Calculated properties

CrFe2Pd (space group Fm-3m) was studied in LDA (VWN) (remark: not the ground state; doubtful), where its magnetic moment equals 0.66 μB/atom.